[B3LYP-D4/C-PCM with no outer waters] aqueous species As(OH)2(H2O)⁺, TPY-3 geometry, singlet spin state: As–OOH distance = 1.768 Å, arsenic–water bond length = 2.095 Å